1. non-symmetric 32° GB on ($\bar{3}$ $\bar{2}$ 3)_1/($\bar{1}$ $\bar{3}$ 8)_2 in the θ phase of CuAl$_{2}$: DFT-r2SCAN (remark: may depend on the cell's size) interfacial excess volume per unit area 0.08 Å